crystal; space group; case; method; remark; result
ordered Cd0.875Hg0.125S0.75Te0.25; P3m1; neutral interstitial Cd, 48-site supercell, all Δμ = 0 relative to the elemental phases; optB88-vdW; doubtful: it includes the strain energy of another functional's geometry; formation energy 1.8 eV
MnCuGa; -; (11-20) film, about 8 Å thick, with Ni for the outermost Cu; r²SCAN; -; "density of states within about 0.2 eV of the Fermi level 0.507 states/eV per atom; spin polarisation near the Fermi level -39.73 %; largest spin moment on one atom 4.019 μB"
ZrS2I2; C2/m; neutral Zr-site vacancy, 30-site supercell, all Δμ = 0 relative to the elemental phases; r²SCAN; doubtful: it includes the strain energy of another functional's geometry; formation energy 7.4 eV
In2CrTeO8; Cmmm; -; HSE; -; "calculated gap between filled and empty levels 2.067 eV; largest spin moment on one atom 1.851 μB"
ordered Hf0.25Ti0.75As0.5P0.5; P3m1; -; PET-MAD-S 1.6 (machine-learned potential); -; "elastic constant C44 121.6 GPa; Poisson's ratio (Hill average) 0.226; longitudinal speed of sound in a polycrystal 6.005 km/s; transverse speed of sound in a polycrystal 3.574 km/s; elastic Debye temperature 459.6 K"
Al3AsSb2 (100) surface; I-4m2; 6.4-Å-thick slab; HSE; -; calculated smallest direct gap 0.914 eV
MgY2Cu2; P4/mbm; Lu incorporated on the Y sublattice, 6.25% Lu substitution; r²SCAN+D3(BJ); -; density of states within about 0.4 eV of the Fermi level 0.829 states/eV per atom
weissbergite (TlSbS2); P-1; -; r²SCAN; -; formation energy -0.4 eV per atom
Nb3Se; Pm-3n; -; r²SCAN; -; density of states within about 0.4 eV of the Fermi level 0.525 states/eV per atom
AgBiF4; I4_1md; -; PET-MAD-S 1.6 (machine-learned potential); -; formation energy -2.1 eV per atom
ordered V6Mo0.5W0.5Mn; I4/mmm; -; HSE; -; calculated band gap 0.0 eV
Y7Pd2S2 (010) surface; Imm2; 14.9-Å-thick slab; r²SCAN+SOC; -; work function 3.6 eV
YPdGa (001) surface; Pnma; 15.0-Å-thick slab; HSE; -; work function 3.1 eV
MnCo2Sn; Fm-3m; As incorporated on the Mn sublattice, 1 in every 8 substituted; r²SCAN; -; "density of states within about 0.4 eV of the Fermi level 0.459 states/eV per atom; spin polarisation near the Fermi level 3.47 %; net spin moment of the cell 39.43 μB; largest spin moment on one atom 3.554 μB"
TaVMoRu; P4mm; neutral vanadium-site vacancy, supercell size: 32 atoms; r²SCAN; -; density of states within about 0.4 eV of the Fermi level 0.593 states/eV per atom
CsBi2Br7; P-1; Sn incorporated on the Bi sublattice (site 2 of 2), 1 in every 8 substituted; r²SCAN; -; "net spin moment of the cell 1 μB; largest spin moment on one atom 0.250 μB"
Ca2Pt3InAl4; P-4m2; neutral In interstitial, 30-atom cell; optB88-vdW; -; density of states within about 0.4 eV of the Fermi level 0.435 states/eV per atom
ordered CdSe0.5Te0.5; I-42d; -; mBJ; -; mean electron effective mass 0.15 electron masses
Sc4ZrN4; I4/m; -; r²SCAN; -; formation energy -1.9 eV per atom
PtPdAgB; R3m; -; GGA-PBEsol; -; density of states within about 0.4 eV of the Fermi level 0.243 states/eV per atom
Na4AuCoO5; Cmcm; neutral Na vacancy (4-fold site), 44-atom cell; GGA-PBEsol; -; "net spin moment of the cell 15 μB; largest spin moment on one atom 2.607 μB"
NbW3; Fm-3m; neutral Nb-on-W antisite (next to 4 Nb and 4 W), 32-atom cell; AM05; -; density of states within about 0.4 eV of the Fermi level 0.433 states/eV per atom
Zr2Ti3NbN6; P3m1; Sn incorporated on the Zr sublattice (site 1 of 2), 1 in every 8 substituted; PET-OMat-S (machine-learned potential); -; substitution energy 6.0 eV
CsFeF4; P4/nmm; -; SCAN; "not the ground state; doubtful: it includes the strain energy of another functional's geometry"; formation energy -2.8 eV per atom